Simulation summary

chalcopyrite AgAlS2 (I-42d)
functional: r2SCAN meta-GGA
κ_lat along the a axis at 300 K from the phonon Boltzmann equation in r2SCAN: 1.22 W/(m·K)
component of the lattice thermal conductivity tensor along b at 300 K (DFT-r2SCAN, BTE): 1.22 W/(m·K)
κL along c at 300 K (r2SCAN-BTE): 1.07 W/(m·K)
thermal-conductivity-weighted median phonon mean free path at 300 K from r2SCAN BTE calculations: 7.6 nm
Tr(κL)/3 of the isotopically pure material at 300 K (BTE, r2SCAN functional): 1.18 W/(m·K)
four-phonon contribution to the total scattering rate of heat-carrying phonons at 300 K (BTE, r2SCAN): 30.5 %

chromium antimonate (I41md)
functional: r2SCAN meta-GGA
remark: without scattering by spins
κ_lat along the a axis at 300 K from the phonon Boltzmann equation in r2SCAN: 35.36 W/(m·K)
component of the lattice thermal conductivity tensor along b at 300 K (DFT-r2SCAN, BTE): 35.36 W/(m·K)
κL along c at 300 K (r2SCAN-BTE): 45.01 W/(m·K)
Tr(κL)/3 of the isotopically pure material at 300 K (BTE, r2SCAN functional): 39.01 W/(m·K)
highest principal lattice thermal conductivity (LTC) at 300 K from an r2SCAN phonon BTE calculation: 45.01 W/(m·K)